Computed values

1. O vacancy with added H near the interface of orthorhombic Hf0.5Zr0.5O2(100) on amorphous SiO2, within orthorhombic-phase Hf0.5Zr0.5O2 at a distance of 0.7 Å from interface 1: HSE06 (remark: one site in one model; the passivant doesn't stay bonded at the defect; includes a wider rearrangement of the stack; its depth differs with its charge; not checked against measurements) binding energy (positive if bound) relative to interstitial H 6.2 Å into the orthorhombic Hf0.5Zr0.5O2 (Fermi level at the VBM of orthorhombic Hf0.5Zr0.5O2) 1.11 eV, binding energy (positive if bound) relative to interstitial H 6.2 Å into the orthorhombic Hf0.5Zr0.5O2 (Fermi level at mid-gap of orthorhombic Hf0.5Zr0.5O2) 1.11 eV